Crystal; Space group; Case; Method; Result
Cs3Ag3Bi2; Cmce; -; r2SCAN; "D_calc 5.60 g/cm³; cohesive energy 2.21 eV atom⁻¹"
FePdSbO5; No. 9; -; r²SCAN+U+rVV10; "D_calc 6.41 g/cm³; decomposition energy ΔEd (compound minus competing phases) 157 meV/atom"
Ti2Mn2FeSb; No. 164; -; r2SCAN; "D_calc 7.01 g/cm³; cohesive energy 4.03 eV atom⁻¹; electronic density of states at the Fermi level N(EF) 0.51 per eV per atom"
FeRu; No. 194; -; r2SCAN; "D_calc 10.04 g/cm³; decomposition energy ΔEd (compound minus competing phases) 128 meV/atom; cohesive energy 5.35 eV atom⁻¹; electronic density of states at the Fermi level N(EF) 0.78 per eV per atom"
TiV3N4; No. 65; spin-paired calculation; r2SCAN; "D_calc 6.04 g/cm³; cohesive energy 6.08 eV atom⁻¹; electronic density of states at the Fermi level N(EF) 0.707 per eV per atom"
NbAsO3; C2/c; -; r²SCAN+rVV10; "D_calc 5.11 g/cm³; decomposition energy ΔEd (compound minus competing phases) 82 meV/atom; cohesive energy 5.86 eV atom⁻¹"
Hf4NiB; P-6; -; r2SCAN; "D_calc 12.72 g/cm³; decomposition energy ΔEd (compound minus competing phases) 204 meV/atom; cohesive energy 6.28 eV atom⁻¹; electronic density of states at the Fermi level N(EF) 0.97 per eV per atom"
Sn5C; No. 164; -; r2SCAN; "D_calc 5.14 g/cm³; decomposition energy ΔEd (compound minus competing phases) 90 meV/atom; cohesive energy 3.90 eV atom⁻¹; electronic density of states at the Fermi level N(EF) 0.17 per eV per atom"
AuSiNS; No. 33; -; r²SCAN+rVV10; "D_calc 6.45 g/cm³; decomposition energy ΔEd (compound minus competing phases) 88 meV/atom; cohesive energy 4.79 eV atom⁻¹"
AgCu2AsO4; No. 140; -; r²SCAN+rVV10; "D_calc 5.45 g/cm³; decomposition energy ΔEd (compound minus competing phases) 158 meV/atom; cohesive energy 3.99 eV atom⁻¹"
Al2HfSe5; No. 62; -; r²SCAN+rVV10; "D_calc 5.06 g/cm³; decomposition energy ΔEd (compound minus competing phases) 56 meV/atom; cohesive energy 4.61 eV atom⁻¹"
Ni2ScNbO6; No. 2; -; r²SCAN+U; "D_calc 5.37 g/cm³; decomposition energy ΔEd (compound minus competing phases) 37 meV/atom"
Al3B2; No. 224; -; r2SCAN; "D_calc 2.52 g/cm³; decomposition energy ΔEd (compound minus competing phases) 313 meV/atom; cohesive energy 4.36 eV atom⁻¹; electronic density of states at the Fermi level N(EF) 0.32 per eV per atom"
PbSnMoO6; No. 143; -; r2SCAN; "D_calc 6.51 g/cm³; decomposition energy ΔEd (compound minus competing phases) 156 meV/atom; cohesive energy 4.98 eV atom⁻¹"
NbAsS5; C2/c; -; r²SCAN+rVV10; "D_calc 3.16 g/cm³; decomposition energy ΔEd (compound minus competing phases) 93 meV/atom; cohesive energy 4.13 eV atom⁻¹"
BaMo2O6; No. 64; -; r2SCAN; "D_calc 5.62 g/cm³; decomposition energy ΔEd (compound minus competing phases) 69 meV/atom; cohesive energy 5.85 eV atom⁻¹; electronic density of states at the Fermi level N(EF) 0.33 per eV per atom"